{"compound": "wurtzite GaN", "space_group": "P63mc", "system": "B on Ga's site next to P on N's site, charge +1, spin 1/2, about Cs symmetry, nucleus: B with 3 N at 1.57 to 1.58 Å and 1 P at 2.15 Å, part of the defect, 2.15 Å from the atom with the most spin", "method": "PBEsol on HSE06 geometries", "remark": "this charge is never the stable one", "isotropic ¹¹B hyperfine coupling a [MHz]": -9.10, "axial ¹¹B hyperfine coupling b (A∥ = a + 2b) [MHz]": 3.27, "quadrupole coupling eQVzz/h of ¹¹B [MHz]": 1.78, "net spin on the atom (in its Voronoi cell) [electrons]": 0.045}
{"compound": "cubic calcium fluoride (CaF2)", "space_group": "Fm-3m", "system": "Pt_i center", "method": "r2SCAN", "remark": "the spin is unsure; a lower state may be missing; the guest may have taken a host atom's site", "unpaired electrons (charge +4)": 0.0, "unpaired electrons (charge +3)": 1, "local moment on the Pt atom (charge +3, in its PAW sphere) [μB]": 0.72}
{"compound": "the reaction MoCp(CO)2(NO)* → Mo(cyclo[CCHCHCHCH])(CO)2(NO)* + H* on Mo(321) precovered with 10.8 O per nm²", "system": "1.67 nm² cell", "method": "r²SCAN+rVV10//rev-vdW-DF2", "remark": "the same calculation in rev-vdW-DF2 missed its lab check on clean surfaces' barriers; the barrier may be too high, as the path starts above the reactants' lowest state", "activation barrier from the adsorbed reactant [eV]": 2.08, "energy of the transition state relative to the gas-phase reactant [eV]": -1.56, "energy of the transition state less that on the clean surface, both relative to the gas [eV]": 4.19}
{"compound": "tetragonal Al3Ru2", "space_group": "I4/mmm", "system": "vacancy-mediated migration of chromium, on the Ru sublattice, in a pair with one Ru vacancy", "method": "PBEsol on r²SCAN geometries", "remark": "the same calculation in r2SCAN missed its lab check; an upper bound", "activation energy of diffusion at a fixed vacancy concentration [eV]": 3.09}
{"compound": "reaction HCOOH* → HCO* + OH* on Rh(211) precovered with 1.7 (MeCp) per nm²", "system": "cell cross-section 1.78 nm^2", "method": "harmonic transition-state theory on optB88-vdW//rev-vdW-DF2", "remark": "the same calculation in rev-vdW-DF2 missed its lab check on clean surfaces' barriers; the layer has a lower arrangement that the search missed; any barrier to entering the layer is left out", "log10 of the reaction probability per collision from the gas (300 °C, if the layer doesn't block it)": 0.0}
{"compound": "H loss from cyclic CH(SiH)CHCHCHCH* to cyclic CH(Si)CHCHCHCH* and adsorbed H on Si-terminated Mo5Si3(110)", "method": "rev-vdW-DF2", "remark": "this method missed its lab check", "activation barrier from the adsorbed reactant [eV]": 0.51}
{"compound": "θ-aluminium oxide", "system": "(H_i + V_Al) complex, charge -1, spin 1/2, on the Al site with 4 O at a mean 1.77 Å, about Cs symmetry, nucleus: Al with 4 O at 1.75 to 1.80 Å, 3.13 Å from the atom with the most spin, mean of 2 alike", "method": "HSE06", "remark": "the isotropic part lacks core polarization", "principal ²⁷Al hyperfine value (smallest in size) [MHz]": 0.05, "principal ²⁷Al hyperfine value (middle in size) [MHz]": -1.65, "principal ²⁷Al hyperfine value (largest in size) [MHz]": -1.70}
{"compound": "model of the nitrided Si(001)–SiO2 interface", "system": "added F atom (bonded to 1 N at 1.40 Å; 2.4 Å into the amorphous SiO2 from the interface) at an N dangling bond (backed by two Si) with added F (charge 0; 2.1 Å into the amorphous SiO2 from the interface) in a stack", "method": "HSE06", "remark": "one small model of the interface", "intrinsic-atomic-orbital (IAO) charge of F (ground state) [e]": -0.22}